Calculated properties

According to SCAN+rVV10, a Pd-on-Ag substitution in calcium silver oxide (CaAg2O4) [I4_1/a] (substituted fraction x = 1/8) has a net spin magnetization integrated over the cell of 1 Bohr magnetons and a largest local magnetic moment (spin contribution) of 0.504 Bohr magnetons.
According to HSE06, the (11-20) facet of magnesium mercury zinc telluride (Mg2HgZnTe4) [P3m1] (11.2 Å thick) has a calculated energy gap of 2.2 eV.
According to r²SCAN, the (11-20) surface of FeCo2Ni2 [R3m] (7.4 Å film) has a surface energy of 2.4 J m⁻².
According to vdW-DF2, Ga12TeSe5S4 [P2/m] (remark: doubtful: it includes the strain energy of another functional's geometry) has a formation energy per atom of -0.3 eV/atom.